Simulation summary

| Formula | Case | Functional | Remark | Result |
|---|---|---|---|---|
| amorphous Si<sub>3</sub>N<sub>4</sub> bearing 4.3 fluorine atoms and 4.3 NH groups per square nanometer | reaction Ru(dmbd)(CO)3 → RuC9H10O3* (in which the surface's Si-N bond parts; Ru(dmbd)(CO)3 = tricarbonyl(2,3-dimethylbutadiene)ruthenium), 1.16 nm² surface unit cell | r²SCAN+rVV10 | one patch of a glass that a learned potential made; the slab has a lower form | Bader charge of the reacting Si atom at the transition state 3.20 e; Bader charge of the reacting N atom at the transition state -1.71 e; Bader charge of the reacting C atom at the transition state 0.86 e; Bader charge of the reacting O atom at the transition state -1.35 e |
| model SiOCH: methylated a-SiO<sub>2</sub>, 2.8 Si-CH<sub>3</sub> nm⁻², 1.4 OH nm⁻² | reaction C2H3O2* + N2H4 → AcOH + NHNH2* at a full inhibitor layer of acetic acid (bound by AcOH + OH* → C2H3O2* + H2O; 0.7 per nm²), 1.45 nm² surface unit cell | r²SCAN+rVV10 | one patch of a glass that a learned potential made; the slab may have a lower form | Bader charge of the reacting Si atom at the transition state 3.30 e; Bader charge of the reacting O atom at the transition state -1.22 e; Bader charge of the reacting N atom at the transition state -1.10 e; Bader charge of the reacting H atom at the transition state 0.58 e |
| bare tungsten(110) | reaction SiH3(NSi2H6) → SiH3* + NSi2H6* at a full inhibitor layer of aniline (bound by aniline → C6H6N* + ½ H2; 2.7 per nm²), 1.48 nm² surface unit cell | r²SCAN+rVV10 | an unconfirmed saddle; other bonds change too | Bader charge of the reacting Si atom at the transition state 1.13 e; Bader charge of the reacting N atom at the transition state -2.12 e |
| bare CoSi<sub>2</sub>(111) slab with a Si-Co-Si top trilayer | reaction MoCl5 → MoCl4* + Cl*, 1.10 nm² surface unit cell | r²SCAN+rVV10 | - | Bader charge of the reacting Si atom at the transition state 0.92 e; Bader charge of the reacting Mo atom at the transition state 1.32 e; Bader charge of the reacting Cl atom at the transition state -0.67 e |
| bare ruthenium(0001) | reaction C6H17N2Si* → CH2* + C5H15N2Si* at a full inhibitor layer of bis(dimethylamino)dimethylsilane (bound by SiMe2(NMe2)2 → SiC6H17N2* + ½ H2; 1.9 per nm²), 1.57 nm² surface unit cell | r²SCAN+rVV10 | - | Bader charge of the reacting Si atom at the transition state 2.83 e; Bader charge of the reacting C atom at the transition state -1.02 e |